Compound; System; Theory; Remark; Result
freestanding (100)-oriented ZrO₂ thin film 8 cation layers thick, cut from the ferroelectric orthorhombic Pca2_1 phase; polar axis along c, clean surfaces; r²SCAN+rVV10; not checked against measurements; "surface formation energy (mean of both faces) 1.77 J m⁻²; energy difference E − Em (m: bulk monoclinic P21/c phase) 391.0 meV per cation; polymorph energy of the bulk from which the slab was cut, measured from the monoclinic (P21/c) bulk 34.8 meV per cation; absolute electrostatic potential energy difference between the vacuum regions on either side of the slab 0.00 eV"
unsupported (100) nanosheet comprising 6 cationic layers of antipolar Pbca-HfO₂; Miller indices referred to a 10.0 × 5.2 × 5.0 Å cell, under +3% biaxial strain, clean surfaces; r²SCAN on r²SCAN+rVV10 geometries; "not checked against measurements; it may have no barrier to the lower form; only metastable"; "surface formation energy (mean of both faces, relative to the equally strained crystal) 1.91 J m⁻²; energy relative to the unstrained bulk monoclinic (P21/c) phase 667.8 meV per cation; absolute electrostatic potential energy difference between the vacuum regions on either side of the slab 0.00 eV"